Computed values

At the rev-vdW-DF2 level, O-precovered Ru(0001) (9.8 O per nm²) with adsorbed CF (supercell area of 1.02 nm²) shows a nearest surface Ru distance from adsorbate C of 2.01 angstrom and an intramolecular C–F bond length of the adsorbed species of 1.31 angstrom.
At the rev-vdW-DF2 level, CH₃CH adsorbed on RuAl(110) exposing both Al and Ru atoms (remark: some starts fell apart, so it may be short-lived) shows a nearest surface Ru distance from adsorbate C of 2.06 angstrom, a nearest surface Al distance from adsorbate C of 2.21 angstrom, a nearest surface Ru distance from adsorbate H of 1.88 angstrom, a largest C-H bond length inside the adsorbate of 1.20 angstrom and a C–C bond length in the adsorbate of 1.50 angstrom.